Simulation summary

With HSE06, we obtain for Si_C near the interface of SiO₂ on polar 4H-SiC faces, structure model 3 (6.4 Å from the SiO₂/4H-SiC(0001) interface (Si face, interface 1), on the SiC side, site bonded to 4 Si) (remark: one site in one model; this method missed its lab check) a (+1/0) charge transition level above the VBM of 4H-SiC of 0.36 eV, a +1/0 transition level below the CBM of 4H-SiC of 2.77 eV, a +1/0 trap level above the valence band edge of amorphous SiO₂ of 2.79 eV and an E_CBM(a-SiO₂) − ε(+1/0) of 4.68 eV.